{"compound": "SiO2(101) (α-cristobalite, OSiMe3: 2.4 nm⁻², OH: 2.4 nm⁻²)", "system": "Ti atom (bonded to 4 Br, and to O of the surface) of intact adsorbed TiBr4, adsorbed at a surface density of 0.61 × 10¹⁴ per cm²", "method": "HSE06 ΔSCF on r²SCAN+rVV10 geometries", "remark": "not checked against measurements; one of several forms of this termination; less sure, as electrons probably drifted into a level that the hole pulls down; less sure for a transition metal in a compound", "XPS chemical shift of Ti 2p3/2 vs. Ti bonded to 4 Br in TiBr4(g) [eV]": -1.42}
{"compound": "hafnium zirconium oxide (HfZrO4)", "space_group": "Pc", "system": "(H(i)–Y(Zr)) defect complex, M_tot = 0 μ_B at q = 0, M_tot = 1 μ_B at q = -1", "method": "DD-r²SCAN", "remark": "one charge is never the lowest (negative U); such values missed their lab check", "energy released on relaxing charge state 0 from the equilibrium geometry of charge state -1 to its own [eV]": 1.28, "S (q = 0, from the q = -1 geometry)": 24, "1D effective phonon energy ħΩ, charge 0, 0/-1 CCD [meV]": 48, "1D effective phonon energy ħΩ, charge -1, 0/-1 CCD [meV]": 46}
{"compound": "gas-phase reaction Ga(SiH3)3 → Ga(SiH3)2 + SiH3", "method": "a collision-limit estimate on ωB97M(2)//PBE0-D3(BJ)", "remark": "not checked against measurements", "upper-limit estimate of log10(k_∞ / s⁻¹) at T = 200 °C": -12.3, "upper-limit estimate of log10(k_∞ / s⁻¹) at T = 300 °C": -6.9, "upper-limit estimate of log10(k_∞ / s⁻¹) at T = 400 °C": -3.1}
{"compound": "N diffusion along the Σ7 (321)[-111] symmetric tilt grain boundary in bcc Mo", "method": "RPBE", "remark": "the same calculation in r2SCAN missed its lab check", "E_m(N_i) along [-111] [eV]": 0.42, "E_m(N_i) along [1-45] [eV]": 1.98}
{"compound": "Os", "space_group": "P63/mmc", "system": "F(i), preferred site, F with 4 Os nearest neighbors, HF as F source and H2 as by-product", "method": "PBEsol on rescaled r²SCAN geometries", "remark": "not checked against measurements", "solution energy E_sol excluding zero-point energy [eV]": 8.08, "solution energy including r2SCAN zero-point energy [eV]": 8.08}
{"compound": "AlH3(N(CH3)3) adsorbed on Ru(0001) precovered with 3.1 Me-amd per nm²", "system": "1.59 nm² cell, Me-amd: N,N'-dimethylacetamidinate", "method": "rev-vdW-DF2", "remark": "a rough estimate, and no saddle", "penetration barrier through the adlayer, relative to the gas-phase molecule [eV]": 0.10}
{"compound": "reaction AlH2(Cp)* → AlH2* + (Cp)* on Al-terminated NiAl(100)", "method": "optB88-vdW//rev-vdW-DF2", "remark": "this method puts whole depositions too far uphill; an adsorbate's ring lies on the surface, and has nearly left its metal", "energy of reaction with all species adsorbed separately [eV]": -0.42}
{"compound": "amorphous In-Zn oxide (In:Zn = 5:1)", "system": "Zn atom (neighbours O at 1.85, 1.91 and 1.94 Å; nearest metal Zn at 3.28 Å; 2.68 Å from the defect) at an O vacancy (charge +2; the missing O was bonded to 3 In and 1 Zn; nearest metals In at 2.2 Å, In at 2.3 Å, Zn at 2.7 Å, In at 2.7 Å and In at 3.4 Å)", "method": "r²SCAN", "remark": "such values missed their lab check; a learned potential made the glass", "nuclear quadrupole coupling constant C_Q of ⁶⁷Zn [MHz]": 55.0, "EFG tensor asymmetry": 0.17}
{"compound": "Si substituting for C close to the interface between SiO2 and 4H-SiC(1-100)", "system": "4H-SiC side of interface 2, depth 1.0 Å, site with 4 Si neighbors", "method": "TASK", "remark": "one site in one model; shallow levels aren't counted", "thermodynamically stable charge state with E_F at the 4H-SiC valence band maximum [e]": 1, "most stable charge state when E_F lies at the CBM of 4H-SiC [e]": 0.00}
{"compound": "the reaction WOCl4* → WOCl3* + Cl* on Si-terminated tetragonal WSi2(112) precovered with 3.2 N(CH3)2 per nm²", "system": "1.24 nm² cell", "method": "optB88-vdW//rev-vdW-DF2", "remark": "the same calculation in rev-vdW-DF2 missed its lab check on clean surfaces' barriers; the layer rearranges into a higher form than its reference, and a lower one may exist; the clean surface was searched harder than the layer; the clean surface's value is doubtful", "transition-state destabilization relative to the clean surface, both energies referenced to the gas (positive = less stable) [eV]": 0.71}
{"compound": "amorphous In-Ga oxide (In:Ga = 2:1)", "system": "O atom (bonded to 3 In and 1 Ga; 3.65 Å from the defect) at interstitial H (charge +1; as a hydroxyl; nearest metals In at 2.3 Å, Ga at 2.4 Å, Ga at 2.7 Å, In at 3.0 Å and In at 3.2 Å)", "method": "r²SCAN", "remark": "not checked against measurements; a learned potential made the glass; without the cell's charged background, about 0.2 eV higher per unit of positive charge; with the core hole its sign may differ", "initial-state ΔBE(O 1s) vs. the O mean in the defect-free film [eV]": 0.26, "initial-state O 1s core-level binding energy shift relative to the same atom in the defect-free structure [eV]": 0.04}
{"compound": "beta-Si3N4", "system": "(Si(N)–B(Si)) defect complex, N site in a shell of 3 Si, mean radius 1.74 Å, charge states -1 and -2 with net moments of 1 μB and 0 μB respectively, the -1 state being metastable", "method": "HSE", "remark": "one charge is never the lowest (negative U); the same atoms are lower as another defect; such values missed their lab check", "full width at half maximum of the emission band at 0 K for electron capture at charge -1 [eV]": 0.51, "full width at half maximum of the emission band at 0 K for hole capture at charge -2 [eV]": 0.51}
{"compound": "zinc-blende InP", "space_group": "F-43m", "system": "Nb(In), M_tot = 0 μ_B at q = +2, M_tot = 1 μ_B at q = +1", "method": "HSE", "(2+/+) double donor level above the valence band [eV]": 0.25, "(2+/+) double donor level below the conduction band [eV]": 1.10}
{"compound": "gaseous Sn(nBu)Cl3", "system": "name: butyltrichlorotin", "method": "binary-encounter-Bethe (BEB) theory on G0W0 levels//ωB97X-D3(BJ)", "remark": "not checked against measurements", "total electron-impact ionization cross section at 12 eV [Å²]": 0.201, "total electron-impact ionization cross section at 15 eV [Å²]": 3.13, "total electron-impact ionization cross section at 20 eV [Å²]": 9.20, "total electron-impact ionization cross section at 30 eV [Å²]": 17.6, "total electron-impact ionization cross section at 50 eV [Å²]": 24.1, "total electron-impact ionization cross section at 70 eV [Å²]": 25.1}
{"compound": "gaseous TaF5(PMe3)", "system": "name: pentafluoro(trimethylphosphine)tantalum", "method": "binary-encounter-Bethe (BEB) theory on G0W0 levels//ωB97X-D3(BJ)", "remark": "not checked against measurements", "total electron-impact ionization cross section at 12 eV [Å²]": 0.158, "total electron-impact ionization cross section at 15 eV [Å²]": 0.927, "total electron-impact ionization cross section at 20 eV [Å²]": 5.13, "total electron-impact ionization cross section at 30 eV [Å²]": 12.2, "total electron-impact ionization cross section at 50 eV [Å²]": 19.0, "total electron-impact ionization cross section at 70 eV [Å²]": 21.2}
{"compound": "interstitial H near the interface of pseudomorphic In0.5Ga0.5P on GaAs(001)", "system": "4.2 Å into the GaAs from interface 1, bonded to 1 As + 1 Ga at charge +1, bonded to 1 Ga at charge -1", "method": "HISS", "remark": "one site in one model; its depth differs with its charge; the same calculation in HSE06 missed its lab check", "disproportionation energy U_eff for 2 D^q → D^(q+1) + D^(q−1), q = 0 [eV]": -0.75}
{"compound": "4H-SiC", "space_group": "P63mc", "system": "Mg on Si's site next to a vacancy of Si, on the quasi-cubic site of Si and the quasi-cubic site of Si, net spin 0 μB at charge 0 and 1 μB at charge -1, in a metastable form at charge -1", "method": "HISS + one-dimensional multiphonon theory with HSE06 coupling", "remark": "the same atoms are lower as another defect; the spin is unsure; may be a broken-symmetry spin state; from an extrapolated curve; other routes probably dominate; such values missed their lab check badly, and real capture can be far faster", "direct multiphonon-emission cross section for valence-band hole capture at 300 K, q = -1 [cm²]": 4.3e-22}
{"compound": "Si-terminated HfSi(210) (axes b < c < a) step HfF* + H* → Hf* + HF*", "method": "harmonic transition-state theory on rev-vdW-DF2", "remark": "this method missed its lab check on barriers", "log10 of the backward rate constant in site⁻¹ s⁻¹ at 300 °C and unit coverages": 10.5}
{"compound": "3C-SiC (F-43m) with Be on 3.12% of the C sites (1.5×10²¹ cm⁻³)", "system": "periodic array of neutral dopants, at the undoped r2SCAN lattice, site symmetry -42m, no spin-orbit coupling", "method": "HSE06 on r²SCAN geometries", "remark": "not checked against measurements; another form is close in energy, and other methods may prefer it; the valence band edge is ill-defined", "computed mean position of the second-lowest minority-spin-channel impurity band within the gap with respect to the valence-band top [eV]": 1.92, "computed lower edge of the second-lowest minority-spin impurity band in the band gap relative to the VBM [eV]": 1.75, "computed upper edge of the second-lowest minority-channel impurity band within the gap, above the valence-band edge [eV]": 2.30, "filling of the second-lowest minority-spin dopant-induced band in the gap [%]": 0.0, "localisation on Be of the second-lowest minority-spin in-gap impurity band [%]": 26, "percentage of the second-lowest-energy minority-spin dopant-induced gap band residing on atoms next to beryllium [%]": 33}
{"compound": "In-Ga-Zn oxide (amorphous, 3:2:1 metal atomic ratio)", "system": "O atom (neighbours In at 2.10 Å (which has 6 O), In at 2.18 Å (6 O), In at 2.19 Å (5 O), In at 2.64 Å (6 O)), defect-free quenched configuration #8, spectral broadening 1 eV, measured ZnO peak used as the energy calibration standard", "method": "LAK with a full core hole on r²SCAN geometries", "remark": "such values missed their lab check; a learned potential made the glass", "X-ray absorption onset E_onset at the O K edge (0.25 Mb criterion) [eV]": 531.18, "O K-edge XAS centroid (528–548 eV) [eV]": 538.19, "1st peak energy in O K-XANES (of 3 peaks) [eV]": 532.7, "hν at the 2nd of 3 O K-edge absorption maxima [eV]": 536.3, "O K-edge absorption peak energy (3rd of 3 peaks) [eV]": 539.9}
{"compound": "interstitially incorporated Ge close to where the HfO2/SiO2 stack meets a strained Si0.75Ge0.25(001) layer pseudomorphic to Si", "system": "7.0 Å into the Si0.75Ge0.25 from interface 4, the lower (001) face of Si0.75Ge0.25 against SiO2, bonded to 2 Ge + 4 Si at charge +2, bonded to 3 Si at charge -2, Fermi level at the VBM of Si0.75Ge0.25, against Ge", "method": "HSE", "remark": "one site in one model; not converged with the cell's size; not checked against measurements", "formation energy (q = -2) [eV]": 5.93}
{"compound": "reaction Ru(Me-amd)2(CO)2* → Ru(Me-amd)(CO)2* + Me-amd* on Al-terminated RuAl(100) precovered with 14.9 Al per nm²", "system": "1.61 nm² cell, Me-amd: N,N'-dimethylacetamidinate", "method": "RPBE//rev-vdW-DF2", "remark": "the surface itself rearranges; the layer is metastable; DFT didn't follow the whole path; the reactant is unbound in this method, so this means little", "forward barrier E_a,fwd, referenced to the adsorbed reactant [eV]": 1.53}
{"compound": "initially bare ZrN(100), after adsorbing 1.2 I per nm²", "system": "reaction I(g) → I(surface), 0.84 nm² cell", "method": "RPBE//r²SCAN+rVV10", "remark": "not checked against measurements", "average ΔE of reaction over the coverage range from zero to the present coverage [eV]": -3.15}
{"compound": "bare Si0.5Ge0.5(100), with buckled dimers (p(2×2))", "system": "O atom (bonded to 2 Si of the surface; one of 3 alike) of reacted O3 (split into 3 × O (on Si)), coverage 0.82 per nm²", "method": "HSE06 ΔSCF on r²SCAN+rVV10 geometries", "remark": "one random arrangement of the alloy; other products may be lower", "O 1s core-level binding energy (CLBE, from the surface's pre-adsorption vacuum level, aligned to one measured peak) [eV]": 535.94}